Simulation summary

formula & system & theory & remark & result \\
\hline
gas-phase ligand exchange between InF3 and SiCl(CH3)3 to form InClF2 and SiF(CH3)3 & - & ωB97M-V//ωB97X-D3(BJ) & - & quantum tunnelling correction factor at 100 °C from the Eckart model for the highest transition state 1; quantum tunnelling correction factor at 200 °C from the Eckart model for the highest transition state 1; quantum tunnelling correction factor at 300 °C from the Eckart model for the highest transition state 1; quantum tunnelling correction factor at 400 °C from the Eckart model for the highest transition state 1 \\
CdF$_2$ (111) & reaction Cd* + 2 F* + HCOOH(g) → Cd vacancy + CdF(HCOO)(g) + HF(g) at a top Cd atom (originally bonded to 7 F), 1.50 nm² surface cell & HSE06-D3(BJ)//r2SCAN+rVV10 & r2SCAN+rVV10 missed its lab check on which materials etch & ΔE$_{overall}$ per atom removed 3.88 eV \\